zirconium niobium carbide (Zr2Nb2C3) in R-3m, neutral vacancy on the carbon sublattice (VC) (next to 6 Nb), 28-atom cell, from the pure elements by r²SCAN → defect formation energy 0.51 eV
In5GaAs4Sb2 in Pmm2, neutral vacancy on the arsenic sublattice (VAs) (site 2 of 4), 24-atom cell, from the pure elements by SevenNet-l3i5 (machine-learned potential) → defect formation energy 2.04 eV
yttrium scandium gallium nitride (Y2ScGaN4) in C2/m, neutral native yttrium interstitial (Y_i), 32-atom cell, from the pure elements by r²SCAN (remark: doubtful) → defect formation energy 3.73 eV
Pt6Ge3Si in C2/m, neutral Pt-on-Ge antisite (8-fold site), 30-atom cell, from the pure elements by r²SCAN → defect formation energy 0.35 eV
calcium palladium aluminum silicide (CaPdAlSi2) in I-4m2, neutral vacancy on the silicon sublattice (VSi), 45-atom cell, from the pure elements by SCAN+rVV10 (remark: doubtful: it includes the strain energy of another functional's geometry) → defect formation energy 1.23 eV
Cs3Li3As2 in R-3m, neutral Li vacancy, 32-atom cell, from the pure elements by vdW-DF-cx (remark: doubtful: it includes the strain energy of another functional's geometry) → defect formation energy 1.79 eV
ZrNi2Cu intermetallic in I4/mmm, neutral vacancy on the zirconium sublattice (VZr), 32-atom cell, from the pure elements by r²SCAN → defect formation energy 3.51 eV
Cs2AgPbCl6 in I4/m, neutral Pb vacancy, 40-atom cell, from the pure elements by LDA (remark: doubtful: it includes the strain energy of another functional's geometry) → defect formation energy 3.73 eV
scandium zirconium sulfide (Sc6ZrS8) in Fm-3m, neutral nitrogen in an interstitial position (N_i), 30-atom cell, from the pure elements by r²SCAN+SOC (remark: doubtful: it includes the strain energy of another functional's geometry) → defect formation energy 1.41 eV
zirconium chromium germanide (ZrCrGe) in P31m, neutral zirconium antisite on the chromium site (ZrCr), 27-atom cell, from the pure elements by PET-OMat-S (machine-learned potential) → defect formation energy -0.06 eV
Na2In2SiS6 in Cc, neutral S interstitial, 44-atom cell, from the pure elements by r²SCAN → defect formation energy 1.00 eV
magnesium cadmium mercury selenide (MgCdHg2Se4) in P3m1, neutral lithium in an interstitial position (Li_i), 32-atom cell, from the pure elements by r²SCAN → defect formation energy -0.75 eV
Sn2GeSeTe2 in P3m1, neutral vacancy on the selenium sublattice (VSe) (next to 3 Ge and 3 Sn), 48-atom cell, from the pure elements by HSE06 (remark: doubtful: it includes the strain energy of another functional's geometry) → defect formation energy 2.62 eV
PtPd2In in P4/mmm, neutral In vacancy, 32-atom cell, from the pure elements by GGA-PBEsol → defect formation energy 3.53 eV
RhAu2Bi4 intermetallic in C2/m, neutral vacancy on the rhodium sublattice (VRh), 28-atom cell, from the pure elements by r²SCAN → defect formation energy 0.51 eV
yttrium manganese silicide (Y2MnSi2) in C2/m, neutral silicon antisite on the manganese site (SiMn), 30-atom cell, from the pure elements by r²SCAN → defect formation energy 1.08 eV
niobium cobalt telluride (NbCoTe2) in P3m1, neutral vacancy on the cobalt sublattice (VCo), 36-atom cell, from the pure elements by MACE-MPA-0 (machine-learned potential) (remark: doubtful: it includes the strain energy of another functional's geometry) → defect formation energy 0.25 eV
LaAgGa6 intermetallic in P4/mmm, neutral vacancy on the silver sublattice (VAg), 32-atom cell, from the pure elements by HSE06 (remark: doubtful: it includes the strain energy of another functional's geometry) → defect formation energy 0.16 eV
Hf2AlN MAX phase in P63/mmc, neutral Al-on-Hf antisite, 32-atom cell, from the pure elements by GGA-PBEsol → defect formation energy 2.20 eV
Ti2S3 in P-31c, neutral Ti interstitial, 40-atom cell, Ti-rich by r²SCAN → defect formation energy -1.32 eV
Mn3Fe8Si5 in Pm-3m, neutral Si-on-Fe antisite, 32-atom cell, from the pure elements by optB86b-vdW (remark: doubtful: it includes the strain energy of another functional's geometry) → defect formation energy 2.05 eV
Ti4SnN2O in P-6m2, neutral vacancy on the titanium sublattice (VTi) (6-fold site), 32-atom cell, from the pure elements by r²SCAN+SOC (remark: doubtful: it includes the strain energy of another functional's geometry) → defect formation energy 1.42 eV
Ba2Pd6SiP in R-3m, neutral native phosphorus interstitial (P_i), 30-atom cell, from the pure elements by r²SCAN+SOC (remark: doubtful: it includes the strain energy of another functional's geometry) → defect formation energy 0.42 eV
calcium scandium selenide (CaSc4Se5) in C2/m, neutral vacancy on the selenium sublattice (VSe) (next to 6 Sc), 30-atom cell, from the pure elements by OFR2 (remark: doubtful: it includes the strain energy of another functional's geometry) → defect formation energy 4.11 eV